DFT results

We ran r²SCAN+rVV10 on CrMg5As4 (space group P2_1/m) and found that its average volume per atom is 22.2 Å3/atom. When CaAs2Se4 (space group C2) is calculated with r2SCAN, the average volume per atom is 28.7 Å3/atom. When Ga3Cu5Cr2 (space group P2_1/m) is calculated with r2SCAN, the average volume per atom is 13.0 Å3/atom. When Hf7Si (space group P2_1/m) is calculated with r2SCAN, the average volume per atom is 21.1 Å3/atom. When MnTi17O3 (space group R3m) is calculated with r2SCAN, the average volume per atom is 15.1 Å3/atom. When ZrAu2Pt2O5 (space group Pmn2_1) is calculated with r2SCAN, the average volume per atom is 13.4 Å3/atom. We ran r2SCAN on In2Ge (space group P-3) and found that its average volume per atom is 25.5 Å3/atom. When V2RuO6 (space group P2_1/c) is calculated with r²SCAN+U, the average volume per atom is 10.1 Å3/atom.